DFT results

Calculations on Ti<sub>4</sub>BN<sub>3</sub> (R-3m) with PET-OMAD-S (machine-learned potential) yield a bulk modulus of 237 GPa.
With PBEsol, we obtain for MgHf<sub>2</sub>Zn intermetallic (P4mm) a bulk modulus of 84 GPa.
With r2SCAN, we obtain for LuCoZn (Imma) a bulk modulus of 119 GPa.
With PBEsol, we obtain for Cs<sub>2</sub>WO<sub>4</sub> (cesium tungstate) (I-42m) a bulk modulus of 15 GPa.
Calculations on ScRuNiGa intermetallic (F-43m) with PET-OMat-S (machine-learned potential) yield a bulk modulus of 153 GPa.
With rev-vdW-DF2, we obtain for indium aluminum sulfide (InAlS<sub>3</sub>) (R3m) a bulk modulus of 42 GPa.
With PET-MAD-S 1.6 (machine-learned potential), we obtain for AuCu2Ag (Pmmm) a bulk modulus of 121 GPa.
With PET-OMat-S (machine-learned potential), we obtain for tungsten tantalum carbide (WTa<sub>5</sub>C<sub>6</sub>) (C222) a bulk modulus of 224 GPa.
Calculations on Ba<sub>4</sub>SeTe<sub>3</sub> (Pmmm) with PBEsol yield a bulk modulus of 34 GPa.
Calculations on KAuI<sub>2</sub> (potassium diiodoaurate) (P6<sub>3</sub>/mmc) with PET-MAD-S 1.6 (machine-learned potential) (remark: doubtful: it relaxed to a cell whose proportions differ from the given one's by over 8%) yield a bulk modulus of 8 GPa.
Calculations on NaHTe (P21/m) with PET-OMat-S (machine-learned potential) yield a bulk modulus of 13 GPa.
With PET-OMAD-S+D3(BJ) (machine-learned potential), we obtain for potassium lithium magnesium telluride (KLiMgTe<sub>2</sub>) (P3m1) a bulk modulus of 27 GPa.